Computed values

| compound | space group | case | method | remark | net magnetization [μ_B/atom] |
|---|---|---|---|---|---|
| In4MnMgSe8 | R3m | - | SCAN+rVV10 | - | 0.36 |
| Ni8PtCo2 | C2/m | - | PBEsol | - | 0.80 |
| CoFeSi(10-10) surface | P-62m | 5.1 Å thick film | r2SCAN+SOC | - | 1.23 |
| NbCrS5 | P21/m | sheet, 2 layers | rVV10 | - | 0.36 |
| NiCuCo8Ti2 | P-4m2 | - | r²SCAN | doubtful | 0.97 |
| CrTi4Ge3(101) surface | I4/mcm | 6.6 Å thick film | r²SCAN | doubtful | 0.02 |
| ZrTiMoO6 | P1 | - | r²SCAN | - | 0.22 |
| Mn2LiNa3Br4Cl4 | Pm | - | r2SCANh | - | 0.71 |
| Ru6Co6Cu3Ni | Fmm2 | - | r²SCAN | - | 1.01 |
| Al3PdCo2(110) surface | P4/mmm | 4.0 Å thick film | GAM | - | 0.37 |
| Fe4HfGe2(100) surface | P42/mnm | 10.4 Å thick film | HSE12s | - | 1.69 |
| CrHf2N3(001) surface | Immm | 9.2 Å thick film | r²SCAN | - | 0.58 |
| InNiRbCl6(11-20) surface | P312 | 9.5 Å thick film | PBEsol | - | 0.22 |
| Sn2Gd | Cmcm | - | r²SCAN | - | 2.38 |
| NdTe | - | (001) film, about 10 Å thick | PBEsol+SOC | - | 1.84 |
| Ni2PdPtFe6 | P4mm | - | r²SCAN | - | 2.01 |
| Pt3Ru | - | film with its surfaces parallel to the (110) planes, approx. thickness: 10 Å, orientation: {100} (parent cubic basis), substitution: Pd for outermost Pt | PBEsol | - | 0.08 |
| RuRb2I6(111) surface | Fm-3m | 12.7 Å thick film | HISS | - | 0.22 |
| PtVSe4 | C2/m | isolated sheet, layer count 2 | HSE06+D3(BJ) | - | 0.17 |
| BaRuCoO5 | C2/c | (010) surface, 9.3 Å film | HSE06 | doubtful | 0.25 |
| GaNiF6 | R-3 | - | HSE06 | - | 0.12 |
| IrScBaO6(11-20) surface | P312 | 10.6 Å thick film | r2SCAN+rVV10 | - | 0.11 |
| WDyB4(010) surface | Pbam | 11.6 Å thick film | PBEsol | - | 0.81 |
| Mn2Pd3Au6 | C2/m | (100) surface, 8.6 Å film | WC | - | 0.83 |